{"formula": "W3MoS6Se2", "sg": "P3m1, no. 156", "xc": "DFT (LDA)", "remark": "doubtful", "effective mass of electrons [m_0]": 0.66}
{"formula": "GeSi5N8", "sg": "Pm, no. 6", "case": "-3% uniaxial strain along [010]", "xc": "GFN1-xTB (tight binding)", "effective mass of electrons [m_0]": 0.87}